First-principles data

| Formula | Space group | Case | Method | Remark | Result | expt. |
|---|---|---|---|---|---|---|
| monoclinic PtRhSr4 | C2/c, monoclinic | (001) slab, film 5.6 angstroms in thickness | r2SCAN meta-GGA | - | workfunction 2.38 eV | - |
| monoclinic Nb2VAlO8 | Cm, monoclinic | - | HSE06 hybrid DFT | - | theoretical energy gap 2.80 eV | - |
| Ca4O3F2 | C2/m | - | DFT-LDA | doubtful: it includes the strain energy of another functional's geometry | formation enthalpy -3.48 eV atom⁻¹ | - |
| tetragonal Cu3Pt | I4/mmm, tetragonal | - | MEAM (force field) | - | V/N 12.7 Å³/atom | - |
| tetragonal InSb | P42/mnm, tetragonal | (001) slab, film 11.6 angstroms in thickness | DFT (PBEsol) | - | ionization energy 4.55 eV | InSb (F-43m): ionisation energy 4.8 eV (photoemission threshold) |
| monoclinic Ge8S3Se4Te | Cm, monoclinic | neutral vacancy on the germanium sublattice (V_Ge) (site 2 of 8), 48-atom simulation cell | DFT-LDA | - | theoretical largest gap near E_F 0.308 eV; theoretical energy gap between occupied and unoccupied states 0.000 eV | - |
| A15 RhNb3 | - | tungsten on the niobium site (W_Nb), 1/24 substitution | HSE06 hybrid DFT | - | substitution energy E_sub 0.73 eV | - |
| ZrCu3 | C2/m | neutral Cu-on-Zr antisite (20-fold site), 36-atom cell | r2SCAN meta-GGA | - | density of states within about 0.4 eV of the Fermi energy 0.760 states/eV per atom | - |